Compound, Symmetry, Case, Theory, Result
NiMoSi(010) slab, Pnma, film 9.0 angstroms in thickness, DFT (r2SCAN), mean distance to the nearest neighbour 2.326 Å; distance between the film's outermost nuclei 7.463 Å; shortest distance between two atoms 2.225 Å
Au4Sn2Bi3, C2/m, "(010) surface, 4.2 Å film", DFT (r2SCAN), mean distance to the nearest neighbour 2.776 Å; distance between the film's outermost nuclei 3.317 Å; shortest distance between two atoms 2.730 Å
ordered ReS0.5Se1.5, P-1, "sheet, 1-layer-thick film", HSE06+D3, mean distance to the nearest neighbour 2.404 Å; height between the outermost atoms 3.440 Å; lattice constant a 6.507 Å; lattice constant b 6.642 Å
V3Ti2Si4(010) slab, P2_1/c, film 9.6 angstroms in thickness, DFT (r2SCAN), mean distance to the nearest neighbour 2.435 Å; distance between the film's outermost nuclei 8.543 Å; shortest distance between two atoms 2.334 Å
MoTe2, P-6m2, "sheet, 3 layers", r2SCAN+rVV10, mean distance to the nearest neighbour 2.720 Å; height between the outermost atoms 17.96 Å; mean spacing of the layers 7.188 Å
InPt2Gd, -, "(10-10) film, ca. 8 Å thick, outermost gadolinium exchanged for dysprosium", DFT (PBEsol), mean distance to the nearest neighbour 2.719 Å; height between the outermost atoms 6.173 Å; distance from a replaced site to the nearest atom of the rest of the film 2.818 Å
NiPtW(110) slab, I4mm, film 9.6 angstroms in thickness, DFT (r2SCAN), mean distance to the nearest neighbour 2.549 Å; distance between the film's outermost nuclei 7.728 Å; shortest distance between two atoms 2.486 Å
WV(001) slab, Imma, film 4.3 angstroms in thickness, DFT (r2SCAN), mean distance to the nearest neighbour 2.536 Å; distance between the film's outermost nuclei 2.014 Å; shortest distance between two atoms 2.536 Å
AlMn(110) slab, Pm-3m, film 18.5 angstroms in thickness, DFT (r2SCAN), mean distance to the nearest neighbour 2.614 Å; distance between the film's outermost nuclei 17.61 Å; shortest distance between two atoms 2.586 Å
TlHg(110) slab, Pm-3m, film 10.6 angstroms in thickness, DFT (r2SCAN), mean distance to the nearest neighbour 3.249 Å; distance between the film's outermost nuclei 8.220 Å; shortest distance between two atoms 3.220 Å
Al7Zn2(10-10) slab, P-31m, film 4.2 angstroms in thickness, DFT (r2SCAN), mean distance to the nearest neighbour 2.779 Å; distance between the film's outermost nuclei 2.853 Å; shortest distance between two atoms 2.702 Å
ScO(11-20) slab, R-3m, film 6.6 angstroms in thickness, DFT (r2SCAN), mean distance to the nearest neighbour 2.014 Å; distance between the film's outermost nuclei 4.981 Å; shortest distance between two atoms 1.985 Å
BaMnPtO6, P312, "(11-20) surface, 7.7 Å film", DFT (r2SCAN), mean distance to the nearest neighbour 1.903 Å; distance between the film's outermost nuclei 7.306 Å; shortest distance between two atoms 1.611 Å
AgBi2Se3Cl, P21/m, "(010) surface, 4.1 Å film", DFT (PBEsol), mean distance to the nearest neighbour 2.600 Å; distance between the film's outermost nuclei 3.260 Å; shortest distance between two atoms 2.557 Å
AlRu5Ti4(101) slab, P4/mmm, film 11.9 angstroms in thickness, DFT (r2SCAN), mean distance to the nearest neighbour 2.519 Å; distance between the film's outermost nuclei 11.19 Å; shortest distance between two atoms 2.407 Å
GaIn2P2Sb(010) slab, Cm, film 4.2 angstroms in thickness, hybrid DFT (HSE06), mean distance to the nearest neighbour 2.431 Å; distance between the film's outermost nuclei 3.221 Å; shortest distance between two atoms 2.292 Å